DFT results

excess oxygen atom in a-Ti<sub>35</sub>Al<sub>15</sub>N<sub>50</sub>, mean over cells
functional: DFT-r2SCAN
remark: not checked against measurements; the glass itself settled at a saddle, which makes this unsure; a most stable site has a host atom moved to another place, and a lower one may have been missed; leaves out a cell with no converged saddle; a learned potential made the glass
zero-point correction to the activation energy of diffusion: -0.02 eV

bare (100) face of TiN, surface Ti atom (bonded to 5 N, and to S of the adsorbate; 0.1 Å below the adsorbate-free surface's top heavy atom) beside intact adsorbed BuSH, coverage 0.86 per nm²
functional: RPBE ΔSCF on r²SCAN+rVV10 geometries
remark: its lab check passed, but had no case like this; its calibration, in a metal, may not carry over
Ti 2p3/2 core-electron binding energy (CEBE) from E<sub>F</sub> on a scale anchored to one measured line: 454.81 eV